DFT-PBEsol gives an isolated Ta adatom at the A step of stepped Rh(111) (square microfacet) (remark: the same calculation in r2SCAN+rVV10 missed its lab check on barriers; the adatom is metastable, as it's lower once it enters or rearranges the surface) a hopping barrier on the upper terrace of 0.414 eV, a hopping barrier along the step's foot of 0.702 eV, a barrier for descending the step by a hop, from its upper edge of 1.324 eV, a Ehrlich-Schwoebel barrier by a hop (descent saddle less terrace saddle) of 1.125 eV, a barrier for descending the step by exchange, from its upper edge of 0.294 eV and a Ehrlich-Schwoebel barrier by exchange (descent saddle less terrace saddle) of 0.094 eV.
r²SCAN+rVV10 predicts that the reaction Cl* + SiH3* → SiH3Cl (ligand's removal by a reducing agent's fragment; following SiH3Cl → SiH3* + Cl*; the grafted Si is bonded to three Cu of the surface) on clean Cu(111) (0.88 nm² simulation cell) (remark: not checked against measurements; a higher saddle may lie on the way; a lower path may exist) has an overall barrier (largest rise from any state to a later one, desorption included) of 1.35 eV.
rev-vdW-DF2 gives the band of the Ga-O stretch of O bonded to two Ga and In (one mode per cell) at the reacting site before the step O-GaMe2* + H2O → O-GaMe(OH)* + CH4 (earlier: GaMe3 binds at O-H and loses Me as CH4) on a-InGaZnO4 terminated by OH at an areal density of 6.9 nm⁻² (slab model with a cell area of 1.2 nm²) (remark: such values missed their lab check in r2SCAN+rVV10; one small patch, and a learned potential made the glass) a harmonic wavenumber of 540 cm-1.
DFT (r2SCAN) gives a Ga atom (bonded to 4 O; 3.16 Å from the defect) at an O vacancy (charge +2; the missing O was bonded to 1 In, 1 Ga and 1 Zn; nearest metals Zn at 2.2 Å, In at 2.4 Å, Ga at 2.7 Å, Ga at 3.2 Å and Ga at 3.8 Å) in amorphous phase of In-Ga-Zn-O with 1:4:1 cation stoichiometry (remark: not checked against measurements; a learned potential made the glass; without the cell's charged background, about 0.2 eV higher per unit of positive charge; with the core hole its sign may differ) an initial-state Ga 1s binding-energy shift (relative to its element's mean in the defect-free film) of -0.20 eV and an initial-state Ga 1s binding-energy shift (relative to the same atom without the defect) of 0.06 eV.
DFT-PBEsol predicts that the band of the symmetric Ru-F stretch of F bonded to two Ru (one mode per cell) at the reacting site after the step WF6 → WF5* + F* on p(2×2)-O on Ru(0001) at a quarter monolayer in hcp hollows (slab model with a cell area of 1.0 nm²) (remark: such values missed their lab check in r2SCAN+rVV10; the product may have lower forms) has a harmonic wavenumber of 415 cm-1.
RPBE on r²SCAN+rVV10 geometries gives a shorted MIM capacitor with a wurtzite Al0.67Sc0.33N(0001) dielectric and Pt(111) electrodes (8 cation planes thick, ordered alloy with zigzag chains of the rarer cation, fcc Pt strained to fit the film, abrupt single-domain model, with Mo in place of the metal of the electrode's first plane at its top interface) (remark: not checked against measurements; an electrode reconstructed) a difference between the polarities in the two interfaces' mean electron barrier (polarized up minus down) of 0.10 eV and an energy difference between the polarities (polarized up minus down) of 2.30 J/m².
r²SCAN-D4//ωB97X-D3(BJ) gives the gas-phase oxidative addition CuCp + SiH2Cl2 → Cu(SiH2Cl)CpCl (remark: the same calculation in ωB97M-V missed its lab check on transition metals' reaction enthalpies; a species has a lower, rearranged form; the bond is only partly broken in the product) a reaction enthalpy at 298 K of -103.0 kJ/mol.
r²SCAN+rVV10 gives rutile TiO2 with 2 In_Ti and 1 V_O per 24-f.u. cell (lowest-energy config. found, stress σ = 0, s.g. P1) (remark: not checked against measurements; the rutile cell can't hold a distortion that may lower it) an effective coordination number of In of 6, a largest displacement of In from its ideal site of 0.05 Å and a largest displacement of O from its ideal site of 0.25 Å.
DD-PBE0 gives interstitial N2 in an amorphous In–Ga–Zn oxide with atomic ratio In:Ga:Zn = 5:1:6 (at a void-edge site hosting molecular N2 at q = 0, neither N coordinated to a metal, EF = EC, N2 gas reference) (remark: a learned potential made the glass; not checked against measurements; without dispersion; one site in one model; includes a lasting rearrangement of the glass) a formation energy (charge 0) of 1.31 eV.
DFT (r2SCAN) predicts that sodium diffusion via vacancies in ZrC (Fm-3m) (substituting for Zr, as a complex with a vacant Zr site) (remark: this method missed its lab check) has an activation energy of diffusion at a fixed vacancy concentration of 2.64 eV.
ωB97X-D3(BJ) gives the product complex of the gas-phase protolysis Rh(MeCp)(chd) + CH3CH2OH → Rh(CH3CH2O)(chd) + MeCpH (singlet; MeCpH: 1-methylcyclopentadiene, chd: 1,3-cyclohexadiene) an entropy at 298 K and 1 bar relative to the separated reactants of -173.3 J/(mol K) and a total Hirshfeld charge on the first reactant's atoms of 0.29 e.
DFT (r2SCAN) gives an In atom (bonded to 5 O; 3.96 Å from the defect) at an O vacancy (charge +2; the missing O was bonded to 1 In and 2 Ga; nearest metals Ga at 1.7 Å, In at 2.4 Å, Ga at 2.9 Å, Ga at 3.0 Å and In at 3.4 Å) in amorphous In-Ga-Zn oxide (In:Ga:Zn = 3:2:1) (remark: not checked against measurements; a learned potential made the glass; includes a lasting rearrangement of the glass; without the cell's charged background, about 0.2 eV higher per unit of positive charge; with the core hole its sign may differ) an initial-state In 1s binding-energy shift (relative to its element's mean in the defect-free film) of 0.47 eV and an initial-state In 1s binding-energy shift (relative to the same atom without the defect) of 0.14 eV.
optB86b-vdW on r²SCAN geometries predicts that a substitutional chromium impurity at the tungsten site (CrW) in W2N (I41/amd) has a magnetic moment of Cr of 1.71 μB.
r²SCAN+rVV10 predicts that a wurtzite-type Al0.67Sc0.33N(0001) capacitor with Ti-terminated TiN(111) electrodes at zero bias (8 cation planes thick, ordered alloy with zigzag chains of the rarer cation, rock-salt TiN strained to fit the film, abrupt single-domain model, polarized from bottom to top, with one added N atom in the layer of cation plane 5 from the bottom, one per 55 Å², neutral cell, planes counted from the interface that the polarization points away from) (remark: not checked against measurements; the electrode is strained by up to 5.6%) has a mean cation Bader charge in cation plane 7 of 2.23 e and a mean cation Bader charge in cation plane 8 of 1.82 e.
r²SCAN+rVV10 gives the reaction Si-H* + Ta(OEt)5 → Si-Ta(OEt)4* + EtOH (ligand exchange on a hydrogen-ended surface) on H:Si(100)-2×1 with both atoms of every dimer singly terminated (computational cell spanning 1.18 nm^2) (remark: its k-points omit Γ, so the gap may be too wide) a highest occupied level of the slab (before the step, relative to vacuum) of -5.25 eV, a lowest unoccupied level of the slab (before the step, relative to vacuum) of -3.56 eV, a highest occupied level of the slab (after the step, with any gaseous product gone, relative to vacuum) of -4.68 eV and a lowest unoccupied level of the slab (after the step, with any gaseous product gone, relative to vacuum) of -2.99 eV.
optB88-vdW//rev-vdW-DF2 predicts that the reaction SiF2N(CH3)2* → SiFN(CH3)2* + F* on Si-terminated ZrSi2(021) (axes c < a < b) (remark: the same calculation in rev-vdW-DF2 missed its lab check) has an activation barrier from the adsorbed reactant of 1.19 eV.
DFT (r2SCAN) gives an O atom (bonded to 4 Zn; 2.73 Å from the defect) at interstitial H (charge -1; as H on metal; nearest metals Zn at 1.6 Å, Zn at 2.2 Å, Zn at 2.7 Å, In at 2.8 Å and Zn at 3.0 Å) in amorphous In-Zn mixed oxide with a molar In-to-Zn ratio of 2:1 (remark: such values missed their lab check; a learned potential made the glass; usually not the lowest form at this charge; includes a lasting rearrangement of the glass; the sign means little, as η is near 1) a quadrupole coupling C_Q of ¹⁷O of 1.62 MHz and a field-gradient asymmetry η of 0.99.
r²SCAN+rVV10//rev-vdW-DF2 predicts that the reaction cyclo[CH(SiI2)CHCHCHCH]* → (Cp)* + SiI2* on Si/Ti-terminated Ti5Si3(0001) (remark: not checked against measurements; the surface itself rearranges; run without spin, with rev-vdW-DF2's change with spin added; the program warned about an electronic state) has a reaction energy (each species adsorbed separately) of -1.57 eV.
r²SCAN on HSE06 geometries gives Au on C's site in C (Fd-3m) (charge -1, spin 1, about C3v symmetry, nucleus: C with 4 C at 1.51 to 1.55 Å, 3.99 Å from the atom with the most spin, mean of 3 alike) (remark: in a test radical the isotropic part was over 25% off the all-electron value) an isotropic ¹³C hyperfine coupling a of 12.2 MHz and an axial ¹³C hyperfine coupling b (A∥ = a + 2b) of 1.26 MHz.
r²SCAN on HSE06 geometries gives the magnesium–gallium complex (MgAl–GaAl) in α-Al2O3 (R-3c) (charge +1, spin 1, about C1 symmetry, nucleus: Al with 6 O at 1.82 to 1.99 Å, 6.59 Å from the atom with the most spin) a quadrupole coupling eQVzz/h of ²⁷Al of -2.54 MHz and a net spin on the atom (in its Voronoi cell) of -0.007 electrons.
r²SCAN+rVV10//rev-vdW-DF2 gives MoCp2Cl2 adsorbed on Mo(110) precovered with 5.7 CH3 per nm² (periodic surface cell of 1.75 square nanometres) (remark: the same calculation in rev-vdW-DF2 missed its lab check on clean surfaces; an adsorbed state may be short-lived; it may split as it lands) a change in adsorption energy from the clean surface (positive if weaker) of 2.17 eV.
DFT (r2SCAN) gives a germanium vacancy (VGe) in argutite (GeO2) (spin state with total moment 2 μB for defect charge 0 and 1 μB for defect charge -1) (remark: the same atoms are lower as another defect; the spin is unsure; such values missed their lab check) a relaxation energy (charge 0, from the geometry of charge -1) of 0.79 eV, a Huang Rhys factor (charge 0, from the geometry of charge -1) of 16, an effective phonon energy (charge 0, along the 0/-1 configuration coordinate) of 36 meV, a relaxation energy (charge -1, from the geometry of charge 0) of 0.96 eV, a Huang Rhys factor (charge -1, from the geometry of charge 0) of 19 and an effective phonon energy (charge -1, along the 0/-1 configuration coordinate) of 40 meV.
RPBE on r²SCAN geometries gives a substitutional vanadium impurity at the molybdenum site in MoP (P-6m2) (rich limits from the elemental reference phases or the onset of spontaneous vacancy formation, neglecting secondary compound phases) (remark: not checked against measurements) a solution energy (Mo-rich, V from bulk V) of -0.33 eV and a solution energy (P-rich, V from bulk V) of -1.58 eV.
B2GP-PLYP-D3(BJ)//ωB97X-D3(BJ) gives the gas-phase dissociative ionization e⁻ + Co(CO)2(NO)(thf) → Co(CO)2(NO)⁺ + THF + 2 e⁻ (thf: tetrahydrofuran) (remark: not checked against measurements) a thermochemical threshold energy at 0 K of 8.13 eV.
rev-vdW-DF2 predicts that the band of the O-H stretch of OH bonded to Si (one mode per cell) at the reacting site after the step O-H* + (O)2Hf(C5H5)(NMe2)* → (O)3Hf(C5H5)* + HNMe2 (earlier: HfCp(NMe2)3 binds at O-H and loses NMe2 as HNMe2, then the grafted group loses NMe2 as HNMe2 to another O-H) on a-SiO2 terminated by OH at an areal density of 4.1 nm⁻² (slab model with a cell area of 1.5 nm²) (remark: such values missed their lab check in r2SCAN+rVV10; one small patch, and a learned potential made the glass; the product may have lower forms) has a harmonic wavenumber of 3690 cm-1.
DFT (r2SCAN) predicts that vacancy-compensated 12.5 cation% Al-doped ZrO2 in the polar Pca21 structure (3.12% of O sites vacant, dopants grouped on neighbouring cation sites) (Zr28Al4O62 supercell, zero stress) has a mean static permittivity (at fixed strain) of 28.9, a static permittivity along the long axis a (at fixed strain) of 20.6, a static permittivity along b (at fixed strain) of 27.5 and a static permittivity along the polar axis c (at fixed strain) of 38.5.
DD-r²SCAN gives a substitutional germanium impurity at the magnesium site (GeMg) in MgO (spin state with total moment 0 μB for defect charge +2 and 1 μB for defect charge +1) (remark: one charge is never the lowest (negative U)) a mass-weighted displacement ΔQ between the charge states (+2/+1) of 2.23 amu^½ Å and a largest displacement of an atom between the charge states (+2/+1) of 0.25 Å.
optB86b-vdW on r²SCAN geometries predicts that germanium diffusion via vacancies in ZrN (Fm-3m) (at a N lattice site with a paired N vacancy, rich limits bounded by the pure elements or by spontaneously forming vacancies, no competing compounds included) (remark: the same calculation in r2SCAN missed its lab check; diffusion in real samples may be far faster) has an activation energy of diffusion with equilibrium vacancies (Zr-rich) of 3.27 eV and an activation energy of diffusion with equilibrium vacancies (N-rich) of 6.08 eV.
r²SCAN+rVV10 predicts that polar orthorhombic (Pca21) Hf0.75Zr0.25O2 with Ti on 3.12% of the cation sites (stress-free, one quasi-random Hf23Zr8TiO64 cell, uniform polarization reversal with oxygen crossing the cation planes, through Pbcm) has a mean travel of the anions relative to the cations of 0.692 Å and an effective charge of an anion over its travel of -2.04 e.
HSE06 ΔSCF on r²SCAN+rVV10 geometries predicts that an O atom (in C10H14InO4; bonded to C and In; one of 4 alike) of the adsorbed product of the step O-H* + In(acac)3 → O-In(acac)2* + Hacac on hydroxylated wurtzite ZnO(0001) surface with 5.6 OH per nm² in bridge sites (coverage = 0.92/nm2) (remark: its lab check passed, but had no case like this; the slab has an unscreened polarization field; the slab's own field lowers the top's lines by roughly 0.2 eV against the substrate's; the product may have lower forms) has a core-level O 1s binding energy (from the vacuum level of the adsorbate-free surface, calibrated to one measured line) of 535.23 eV and a core-level O 1s binding-energy shift (relative to the substrate's own line) of 2.12 eV.
DFT (r2SCAN) predicts that a Zn atom (bonded to 5 O; 3.25 Å from the defect) at an O vacancy (charge +2; the missing O was bonded to 4 In; nearest metals In at 1.8 Å, In at 2.4 Å, In at 2.9 Å, In at 3.0 Å and Zn at 3.2 Å) in amorphous In-Zn mixed oxide with a molar In-to-Zn ratio of 5:1 (remark: such values missed their lab check; a learned potential made the glass) has a quadrupole coupling C_Q of ⁶⁷Zn of 18.6 MHz and a field-gradient asymmetry η of 0.49.
hybrid DFT (HSE06) gives Fe on Ga's site next to a vacancy of Ga in wurtzite GaN (P63mc) (net spin 5 μB at charge -1 and 6 μB at charge -2) (remark: may be a broken-symmetry spin state; the spin is unsure) a transition level above valence band (-1/-2) of 1.81 eV and a transition level below conduction band (-1/-2) of 1.40 eV.